Simulation summary

[PBEsol] Rb2Pt3Se4 (space group Fmmm, orthorhombic): incompressibility = 22 GPa
[PET-OMat-S (machine-learned potential)] La5Ga (space group Cmmm, orthorhombic): incompressibility = 31 GPa
[MACE-MPA-0 (machine-learned potential)] GaAlNP (space group Pmn2_1, orthorhombic): incompressibility = 87 GPa
[MACE-MPA-0 (machine-learned potential)] MgRh3B (space group Amm2, orthorhombic): incompressibility = 172 GPa
[r2SCAN] Sc4AlN5 (space group I4/m): incompressibility = 219 GPa
[MACE-MPA-0 (machine-learned potential)] Zr6InGa2N3 (space group C2/m): incompressibility = 123 GPa
[PBEsol] CdZn6O7 (space group R3m, rhombohedral): incompressibility = 136 GPa
[PBEsol] In2S2Se (space group Immm, orthorhombic): incompressibility = 49 GPa
[PET-MAD-S 1.6 (machine-learned potential)] CaAgSi3 (space group I4mm, tetragonal): incompressibility = 79 GPa
[PBEsol] TiSe (space group P-6m2, hexagonal): incompressibility = 129 GPa
[PBEsol] NaScCuAgCl6 (space group R3): incompressibility = 31 GPa
[SevenNet-0 (machine-learned potential)] Ba2MgO2I2 (space group I4/mmm, tetragonal): incompressibility = 14 GPa
[HSE06] Ta4CuAg2 (space group Cmmm, orthorhombic): incompressibility = 185 GPa
[PBEsol] Hf2TiRh9 (space group P-3m1, trigonal): incompressibility = 250 GPa
[PET-MAD-S 1.6 (machine-learned potential)] Mg3Zn3S2Se2Te2 (space group P1, triclinic): incompressibility = 51 GPa
[PBEsol] CuPSe (space group Pnma, orthorhombic): incompressibility = 81 GPa
[MACE-MPA-0 (machine-learned potential)] Pb5S2SeTe2 (space group C2/m, monoclinic): incompressibility = 41 GPa
[MACE-MPA-0 (machine-learned potential)] BaIr2B2 (space group Fddd, orthorhombic): incompressibility = 151 GPa
[SevenNet-l3i5+D3(BJ) (machine-learned potential)] Cd6S2Te3Se (space group P1): incompressibility = 47 GPa
[PBEsol] VRuBi (space group F-43m): incompressibility = 159 GPa
[MACE-MPA-0 (machine-learned potential)] RhNiAl2 (space group Cmmm, orthorhombic): incompressibility = 186 GPa
[MACE-MPA-0 (machine-learned potential)] Ca2MgSnN (space group P4/mmm, tetragonal): incompressibility = 50 GPa
[MACE-MPA-0+D3(BJ) (machine-learned potential)] BiSbSiO5 (space group Cm, monoclinic): incompressibility = 61 GPa
[PBEsol] ScInOSe2 (space group P4/nmm, tetragonal): incompressibility = 52 GPa
[PBEsol] NbWB (space group Cmcm): incompressibility = 297 GPa
[PBEsol] In4PSb3 (space group Amm2, orthorhombic): incompressibility = 47 GPa
[rVV10] Sc2BrCl5 (space group P1, triclinic): incompressibility = 17 GPa
[PBEsol] CoIn4 (space group Pm-3m, cubic): incompressibility = 65 GPa
[PBEsol] Pb2Ge7Si3 (space group P3m1, trigonal): incompressibility = 60 GPa
[PET-OMat-S+D3(BJ) (machine-learned potential)] Te2As2S (space group R-3m, rhombohedral): incompressibility = 47 GPa
[PBEsol] Co8AgPd (space group C2/m, monoclinic): incompressibility = 208 GPa
[PBEsol] HfZrSi (space group P6_3/mmc, hexagonal): incompressibility = 138 GPa